[DFT-PBEsol] Zr₃HfO₈ (space group I4̄2m, no. 121), -1% uniaxial strain along [110]: average transverse strain = 0.345 %
[DFT-r2SCAN] NbTaTiC₃ (space group I4mm, no. 107), -1% uniaxial strain along [110]: average transverse strain = 0.166 %